Computed values

bismuth disulfide (BiS2) (C2/m, #12) by M08-HX -> theoretical lowest direct bandgap 3.854 eV